Computed values

Formula  Symmetry  Case  Functional  ΔH_f [eV/atom]
Mo3Se2I2  P-1  no spin  r2SCAN  -0.53
rhombohedral Co2VO4  R3m, No. 160  -  r2SCAN  -1.76
monoclinic Ru2SeS3  P21, No. 4  -  r2SCAN  -0.63
trigonal Ba2CoRhN2  P-3m1, No. 164  -  r2SCAN+rVV10  -0.54
orthorhombic MoS2Cl3  Immm, No. 71  -  PBE  -0.66
tetragonal Li2CrH7  I4/mmm, No. 139  -  r2SCAN  -0.11
rhombohedral CrVO3  R32, No. 155  -  r2SCAN+U  -2.43
orthorhombic CsB2F7  Imm2, No. 44  -  PBE  -2.94
cubic Sc8Rh7  Pm-3m, No. 221  -  r2SCAN  -0.96
orthorhombic AgMgScS3  Imm2, No. 44  -  r2SCAN+rVV10  -1.49
rhombohedral CmTa4C5  R-3m, No. 166  -  r2SCAN  -0.60
tetragonal La3Si2  P4/mbm, No. 127  -  r2SCAN  -0.70